compound, theory, remark, result
amorphous Sb15Se54S31, r2SCAN+rVV10, a learned potential made the glass, harmonic heat capacity (100 K) 0.238 J/(g K); harmonic heat capacity (150 K) 0.284 J/(g K); harmonic heat capacity (200 K) 0.308 J/(g K); harmonic heat capacity (250 K) 0.322 J/(g K); harmonic heat capacity (300 K) 0.330 J/(g K); harmonic heat capacity (400 K) 0.339 J/(g K)
a-(SnO2)0.686(In2O3)0.183(GeO2)0.13, r2SCAN+rVV10, a learned potential made the glass, harmonic heat capacity (500 K) 0.446 J/(g K); harmonic heat capacity (600 K) 0.461 J/(g K)
a-Ga8Si29Te63 (at.%), r2SCAN+rVV10, a learned potential made the glass, harmonic heat capacity (500 K) 0.257 J/(g K); harmonic heat capacity (600 K) 0.260 J/(g K)
amorphous Si47Al29Li17Ba7 oxide, r2SCAN+rVV10, a learned potential made the glass, harmonic heat capacity (500 K) 0.910 J/(g K); harmonic heat capacity (600 K) 0.962 J/(g K)
a-SiO1.455N0.364, r2SCAN+rVV10, a learned potential made the glass, harmonic heat capacity (500 K) 0.967 J/(g K); harmonic heat capacity (600 K) 1.03 J/(g K)
a-(La2O3)0.455(HfO2)0.507(Ta2O5)0.037, r2SCAN+rVV10, a learned potential made the glass, harmonic heat capacity (100 K) 0.147 J/(g K); harmonic heat capacity (150 K) 0.208 J/(g K); harmonic heat capacity (200 K) 0.252 J/(g K); harmonic heat capacity (250 K) 0.283 J/(g K); harmonic heat capacity (300 K) 0.304 J/(g K); harmonic heat capacity (400 K) 0.330 J/(g K)
amorphous Co89B11, r²SCAN, a learned potential made the glass; some cells are partly ordered, harmonic heat capacity (500 K) 0.444 J/(g K); harmonic heat capacity (600 K) 0.450 J/(g K)
a-As17Sb50Se33 (at.%), r2SCAN+rVV10, a learned potential made the glass, harmonic heat capacity (100 K) 0.194 J/(g K); harmonic heat capacity (150 K) 0.221 J/(g K); harmonic heat capacity (200 K) 0.233 J/(g K); harmonic heat capacity (250 K) 0.239 J/(g K); harmonic heat capacity (300 K) 0.242 J/(g K); harmonic heat capacity (400 K) 0.246 J/(g K)
a-(B2O3)0.468(SiO2)0.387(Y2O3)0.145, r2SCAN+rVV10, a learned potential made the glass, harmonic heat capacity (100 K) 0.262 J/(g K); harmonic heat capacity (150 K) 0.394 J/(g K); harmonic heat capacity (200 K) 0.506 J/(g K); harmonic heat capacity (250 K) 0.602 J/(g K); harmonic heat capacity (300 K) 0.684 J/(g K); harmonic heat capacity (400 K) 0.812 J/(g K)
a-(Ga2O3)0.42(In2O3)0.261(WO3)0.319, r2SCAN+rVV10, a learned potential made the glass, harmonic heat capacity (500 K) 0.458 J/(g K); harmonic heat capacity (600 K) 0.474 J/(g K)
a-(ZnO)0.624(GeO2)0.237(In2O3)0.075(SnO2)0.065, r2SCAN+rVV10, a learned potential made the glass, harmonic heat capacity (500 K) 0.534 J/(g K); harmonic heat capacity (600 K) 0.551 J/(g K)
amorphous Si55Al45 oxynitride with 31% N, r2SCAN+rVV10, a learned potential made the glass, harmonic heat capacity (500 K) 0.985 J/(g K); harmonic heat capacity (600 K) 1.05 J/(g K)
amorphous Ge5Te76Se19, r2SCAN+rVV10, a learned potential made the glass, harmonic heat capacity (100 K) 0.178 J/(g K); harmonic heat capacity (150 K) 0.196 J/(g K); harmonic heat capacity (200 K) 0.204 J/(g K); harmonic heat capacity (250 K) 0.208 J/(g K); harmonic heat capacity (300 K) 0.210 J/(g K); harmonic heat capacity (400 K) 0.213 J/(g K)
a-Ge44Sb21Se12S23 (at.%), r2SCAN+rVV10, a learned potential made the glass, harmonic heat capacity (500 K) 0.327 J/(g K); harmonic heat capacity (600 K) 0.330 J/(g K)
amorphous Si58Al30Zr12 oxynitride with 35% N, r2SCAN+rVV10, a learned potential made the glass, harmonic heat capacity (100 K) 0.200 J/(g K); harmonic heat capacity (150 K) 0.343 J/(g K); harmonic heat capacity (200 K) 0.468 J/(g K); harmonic heat capacity (250 K) 0.573 J/(g K); harmonic heat capacity (300 K) 0.659 J/(g K); harmonic heat capacity (400 K) 0.786 J/(g K)
a-(TiO2)0.953(Al2O3)0.047, r2SCAN+rVV10, a learned potential made the glass, harmonic heat capacity (100 K) 0.233 J/(g K); harmonic heat capacity (150 K) 0.390 J/(g K); harmonic heat capacity (200 K) 0.517 J/(g K); harmonic heat capacity (250 K) 0.614 J/(g K); harmonic heat capacity (300 K) 0.686 J/(g K); harmonic heat capacity (400 K) 0.779 J/(g K)